{"formula": "La4S2Br3", "sg": "P-3m1", "xc": "r2SCAN+rVV10", "WF of the most easily formed facet in its most stable termination [eV]": 4.05}